First-principles data

LDA run on AuPt3Ca2Ge4 (C222), In on the Ge site (site 1 of 3), 1 in 12 finished: density of states N(E) averaged over approximately E_F ± 0.4 eV = 0.440 states/eV per atom
TM run on ZrTl2Br6, (001)-cut slab, about 12 Å thick (on the ordered crystal's own axes), with I for the outermost Br finished: ionization potential = 6.3 eV